DFT results

monoclinic Mg8IrBi2 [C2/m]; r2SCAN; spectral reflectance R(λ) at 450 nm 64 %; spectral reflectance R(λ) at 550 nm 61 %; spectral reflectance R(λ) at 633 nm 56 %; spectral reflectance R(λ) at 650 nm 55 %
tetragonal TiNi4P2 [P4_2/mnm]; r2SCAN; spectral reflectance R(λ) at 450 nm 46 %; spectral reflectance R(λ) at 550 nm 49 %; spectral reflectance R(λ) at 633 nm 50 %; spectral reflectance R(λ) at 650 nm 51 %
tetragonal SrAu4ZnIn [I-4m2]; r2SCAN; spectral reflectance R(λ) at 450 nm 64 %; spectral reflectance R(λ) at 550 nm 69 %; spectral reflectance R(λ) at 633 nm 68 %; spectral reflectance R(λ) at 650 nm 68 %
tetragonal Y3ScIn4 [P4/mmm]; r2SCAN; spectral reflectance R(λ) at 450 nm 60 %; spectral reflectance R(λ) at 550 nm 58 %; spectral reflectance R(λ) at 633 nm 58 %; spectral reflectance R(λ) at 650 nm 59 %
monoclinic Sr2PdAu2 [C2/m]; r2SCAN; spectral reflectance R(λ) at 450 nm 39 %; spectral reflectance R(λ) at 550 nm 43 %; spectral reflectance R(λ) at 633 nm 45 %; spectral reflectance R(λ) at 650 nm 45 %
orthorhombic ScAu5 [Cmmm]; r2SCAN; spectral reflectance R(λ) at 450 nm 42 %; spectral reflectance R(λ) at 550 nm 47 %; spectral reflectance R(λ) at 633 nm 59 %; spectral reflectance R(λ) at 650 nm 61 %
hexagonal Zr6ZnSn2 [P-62m]; r2SCAN; spectral reflectance R(λ) at 450 nm 41 %; spectral reflectance R(λ) at 550 nm 48 %; spectral reflectance R(λ) at 633 nm 55 %; spectral reflectance R(λ) at 650 nm 55 %
monoclinic Pt2Ag4Au3 [C2/m]; r2SCAN; spectral reflectance R(λ) at 450 nm 53 %; spectral reflectance R(λ) at 550 nm 61 %; spectral reflectance R(λ) at 633 nm 64 %; spectral reflectance R(λ) at 650 nm 65 %
orthorhombic CaMg3Ag [Cmmm]; r2SCAN; spectral reflectance R(λ) at 450 nm 77 %; spectral reflectance R(λ) at 550 nm 78 %; spectral reflectance R(λ) at 633 nm 80 %; spectral reflectance R(λ) at 650 nm 80 %
hexagonal Nb4GaC2N [P-6m2]; r2SCAN; spectral reflectance R(λ) at 450 nm 49 %; spectral reflectance R(λ) at 550 nm 51 %; spectral reflectance R(λ) at 633 nm 50 %; spectral reflectance R(λ) at 650 nm 50 %
monoclinic La2RhSn3 [Cm]; r2SCAN; spectral reflectance R(λ) at 450 nm 49 %; spectral reflectance R(λ) at 550 nm 50 %; spectral reflectance R(λ) at 633 nm 55 %; spectral reflectance R(λ) at 650 nm 55 %
monoclinic La3U2Tc4 [C2/m]; r2SCAN; spectral reflectance R(λ) at 450 nm 55 %; spectral reflectance R(λ) at 550 nm 55 %; spectral reflectance R(λ) at 633 nm 58 %; spectral reflectance R(λ) at 650 nm 59 %
tetragonal Mg2PdSn2 [I4_1/amd]; r2SCAN; spectral reflectance R(λ) at 450 nm 58 %; spectral reflectance R(λ) at 550 nm 59 %; spectral reflectance R(λ) at 633 nm 60 %; spectral reflectance R(λ) at 650 nm 58 %
rhombohedral Pd6PtGe2 [R-3m]; r2SCAN; spectral reflectance R(λ) at 450 nm 56 %; spectral reflectance R(λ) at 550 nm 59 %; spectral reflectance R(λ) at 633 nm 63 %; spectral reflectance R(λ) at 650 nm 63 %
tetragonal Hf4MoGe3 [I4/mcm]; r2SCAN; spectral reflectance R(λ) at 450 nm 43 %; spectral reflectance R(λ) at 550 nm 46 %; spectral reflectance R(λ) at 633 nm 48 %; spectral reflectance R(λ) at 650 nm 49 %
tetragonal FeCo2InC [P4/mmm]; r2SCAN; spectral reflectance R(λ) at 450 nm 37 %; spectral reflectance R(λ) at 550 nm 49 %; spectral reflectance R(λ) at 633 nm 50 %; spectral reflectance R(λ) at 650 nm 50 %
hexagonal YZr2Ga6 [P6/mmm]; r2SCAN; spectral reflectance R(λ) at 450 nm 45 %; spectral reflectance R(λ) at 550 nm 50 %; spectral reflectance R(λ) at 633 nm 53 %; spectral reflectance R(λ) at 650 nm 53 %
orthorhombic Ti6TaNb2 [Ibam]; r2SCAN; spectral reflectance R(λ) at 450 nm 57 %; spectral reflectance R(λ) at 550 nm 61 %; spectral reflectance R(λ) at 633 nm 61 %; spectral reflectance R(λ) at 650 nm 61 %
tetragonal Hf2RhIn [P4/mmm]; r2SCAN; spectral reflectance R(λ) at 450 nm 47 %; spectral reflectance R(λ) at 550 nm 49 %; spectral reflectance R(λ) at 633 nm 51 %; spectral reflectance R(λ) at 650 nm 51 %
hexagonal Sc4AuAlC2 [P-6m2]; r2SCAN; spectral reflectance R(λ) at 450 nm 48 %; spectral reflectance R(λ) at 550 nm 52 %; spectral reflectance R(λ) at 633 nm 48 %; spectral reflectance R(λ) at 650 nm 46 %
hexagonal U2ScB6C3 [P6/mmm]; r2SCAN; spectral reflectance R(λ) at 450 nm 46 %; spectral reflectance R(λ) at 550 nm 48 %; spectral reflectance R(λ) at 633 nm 48 %; spectral reflectance R(λ) at 650 nm 48 %
cubic ScMn3Rh4 [Im-3m]; r2SCAN; spectral reflectance R(λ) at 450 nm 45 %; spectral reflectance R(λ) at 550 nm 49 %; spectral reflectance R(λ) at 633 nm 56 %; spectral reflectance R(λ) at 650 nm 57 %
tetragonal Nb4MoSn2Si [I4/mcm]; r2SCAN; spectral reflectance R(λ) at 450 nm 51 %; spectral reflectance R(λ) at 550 nm 57 %; spectral reflectance R(λ) at 633 nm 57 %; spectral reflectance R(λ) at 650 nm 57 %
tetragonal Au3ZnSb2 [I4/mmm]; r2SCAN; spectral reflectance R(λ) at 450 nm 76 %; spectral reflectance R(λ) at 550 nm 77 %; spectral reflectance R(λ) at 633 nm 80 %; spectral reflectance R(λ) at 650 nm 81 %